Calculated properties

| Compound | Space group | System | Method | Result |
|---|---|---|---|---|
| Li2Nb2Se3S | P3m1, No. 156 | +3% uniaxial strain along [11-20] | PET-OMAD-S+D3(BJ) (machine-learned potential) | minimum optical phonon frequency ω_min at the Γ point (imaginary modes negative) 54.79 cm⁻¹ |
| NaCd2InSe3S | Cm | - | DFT (r2SCAN) | static εr 8.7 |